Calculated properties

According to r2SCAN, the (0001) facet of V3GaC2 in P6_3/mmc has a surface energy of 2.40 J/m^2.

At the r²SCAN+rVV10 with independent particles and HSE06's gap level, MoTe2O7 in P2_1/c shows a constringence of 21.0, a spread in the absorption edge across light polarizations of 0.04 eV, a high-frequency dielectric constant ε∞ in the independent-particle approximation of 4.79, a maximum theoretical power conversion efficiency (PCE) of a solar absorber layer 500 nm thick of 0.0 % and an α at λ = 589 nm of 0.00 per μm.

According to HSE06, of the electrons alone, at long wavelengths, ThOTe (thorium oxytelluride) in P4/nmm has a linear birefringence of 0.436 and a n of 2.734.

At the HSE06 level, RaY2NiO5 in Immm shows a computed energy gap of 3.92 eV.

According to AMSET without the carriers' screening of phonons (r²SCAN's bands fitted to HSE06's, with spin-orbit coupling), Tl2HgSnSe4 in I-42m has a relative contribution of polar optical phonons to electron scattering in the pure crystal at 900 K of 97 %, an AMSET n-type PF_best/PF_worst at 900 K and the optimal doping for the best axis of 1.4, an n-type PF_max at 900 K (AMSET, best axis) of 17.1 μW/(cm K²), a σ (AMSET, ne = 10¹⁹ cm⁻³, T = 900 K) of 16 S/cm and a μn from AMSET at 900 K and 10¹⁹ electrons/cm³ of 10 cm²/(V s).

According to r2SCAN, Y3In5O12 in Ia-3d has a ΔEf of -2.50 eV/atom.

At the r²SCAN+rVV10 level, the (001) facet of Cs2Cd2S3 in C2/m shows a surface energy of 0.24 J/m^2.

According to PBEsol, Ti4AlC2 in Cmcm has a shear modulus of 112 GPa and a modulus of elasticity of 276 GPa.

At the r²SCAN+D4, with independent particles level, α-tantalum hemicarbide shows a film extinction coefficient at 248 nm of 2.31 and a film refractive index at 248 nm of 2.61.

According to r2SCAN, Ba3ZnON2 in P4/mmm has a magnetization M of 0.00 μ_B/atom.

According to r2SCAN, the (211) facet of Heusler Co2FeGe in Fm-3m has an electron work function of 4.28 eV.

According to r2SCAN, LaRhGa4Ge2 in P4/mmm has a ΔEf of -0.54 eV/atom.

According to r2SCAN, Zr9Mo4Co in P63/mmc has a smallest principal value of the plasma frequency tensor of 1.90 eV, a maximum directional plasma frequency ωp,max of 2.07 eV, a plasma frequency along the a axis of 1.90 eV, an unscreened plasma frequency along b of 1.90 eV, a Drude plasma frequency for E ∥ c of 2.07 eV and a vF (rms) of 1.84 10⁵ m/s.

At the r2SCAN level, the (10-4) facet of Lu6Te2S in P2_1/c shows a surface energy of 0.90 J/m^2.

At the r2SCAN level, the (20-21) facet of YNiIn in P-62m (spin-restricted) shows a surface energy of 1.26 J/m^2.

According to r2SCAN, the (33-1) facet of CuCdAlTe3 in Cc has a surface energy of 0.38 J/m^2.

At the r²SCAN+U level, the (11-1) facet of Ag2NiMnO4 in P2/m shows a surface energy of 0.91 J/m^2.

According to r2SCAN, Ca3AgO4 in Pm-3m has a ΔEf of -2.48 eV/atom.

At the HSE06 level, wurtzite-derived Mg2SbN3 (temperature: 300) shows a HSE06 κph(300 K) along the crystallographic c axis from the Peierls–Boltzmann equation of 48.16 W m⁻¹ K⁻¹.

At the r2SCAN level, CaP (calcium monophosphide) in P-62m shows a shear modulus of 36 GPa and a modulus of elasticity of 90 GPa.

At the r2SCAN level, AgCd5 in Cm shows a ΔEf of -0.03 eV/atom.

According to r2SCAN, Ca3Rh4Sn4 in I-43m has a density ρ of 6.57 g/cm³, an energy relative to competing phases of 19 meV per atom, a cohesion energy of 4.42 eV/atom and a density of states at the Fermi level of 0.41 per eV per atom.

According to the Bethe-Salpeter equation for an X-ray absorption spectrum (on r²SCAN's bands), Sc2Si2O7 (scandium disilicate) in P2_1/c (remark: at one of O's 4 sites) has a BSE absorption cross-section at the first O K-edge peak of 0.98 Mb.

At the r2SCAN level, Nb2O3 in C2/c shows an electron-phonon resistivity at 300 K of 67.8 μΩ·cm.

According to r²SCAN, with independent particles, NaZr2AsTe2 in R-3m has a film extinction coefficient at 365 nm of 1.59 and a film refractive index at 365 nm of 3.15.

According to r2SCAN, the (210) facet of CaRhP in P2_13 has an electron work function of 3.76 eV.

According to r²SCAN with the gap of HSE06, with independent particles, Ruddlesden–Popper Sr3Ti2O7 in I4/mmm has a film extinction coefficient at 193 nm of 1.13 and a film refractive index at 193 nm of 1.98.

At the r2SCAN level, Ca2Ta15O32 in R-3 shows a magnetization M of 0.00 μ_B/atom.

According to a model fitted to full electron-phonon transport (PBEsol, on bands fitted to HSE06's, with spin-orbit coupling), tetragonal barium peroxide in I4/mmm (carriers: holes) has an optimal orientation-averaged p-type S²σ from a model fitted to full e-ph matrix elements of 2.6 μW/(cm K²).

According to r2SCAN, the (411) facet of MnPt8 in I4/mmm has a surface energy of 1.90 J/m^2.

At the r²SCAN, from the optical spectrum level, Tb2Mg in I4/mmm shows a free-carrier plasma energy of 2.88 eV.

According to r2SCAN, ZnIn2SiN4 in I-42m has a magnetization M of 0.00 μ_B/atom.